Computed values

Au2Sn2Bi (P4/mbm) | r²SCAN | mean atoms-in-molecules (AIM) charge on Au -0.71 e | mean atoms-in-molecules (AIM) charge on Sn 0.59 e | mean atoms-in-molecules (AIM) charge on Bi 0.25 e
NiGe4 (I4/mmm) | r²SCAN | mean atoms-in-molecules (AIM) charge on Ni -0.22 e | mean atoms-in-molecules (AIM) charge on Ge 0.06 e
Sc4PbC2Bi (P-6m2) | r²SCAN | mean atoms-in-molecules (AIM) charge on Sc 1.63 e | mean atoms-in-molecules (AIM) charge on Pb -1.02 e | mean atoms-in-molecules (AIM) charge on C -2.29 e | mean atoms-in-molecules (AIM) charge on Bi -0.93 e
YRh2In (Fm-3m) | r²SCAN | mean atoms-in-molecules (AIM) charge on Y 1.65 e | mean atoms-in-molecules (AIM) charge on Rh -0.99 e | mean atoms-in-molecules (AIM) charge on In 0.34 e
HfPd4Zn3 (Pmma) | r²SCAN | mean atoms-in-molecules (AIM) charge on Hf 1.76 e | mean atoms-in-molecules (AIM) charge on Pd -0.71 e | mean atoms-in-molecules (AIM) charge on Zn 0.36 e
Zn3AsAt3 (Pm) | r2SCAN+rVV10 | mean atoms-in-molecules (AIM) charge on Zn 0.61 e | mean atoms-in-molecules (AIM) charge on As -0.75 e | mean atoms-in-molecules (AIM) charge on At -0.37 e
Pt2InGe (Pmmn) | r²SCAN | mean atoms-in-molecules (AIM) charge on Pt -0.77 e | mean atoms-in-molecules (AIM) charge on In 0.85 e | mean atoms-in-molecules (AIM) charge on Ge 0.69 e
Y5Cu2 (C2/c) | r²SCAN | mean atoms-in-molecules (AIM) charge on Y 1.06 e | mean atoms-in-molecules (AIM) charge on Cu -2.65 e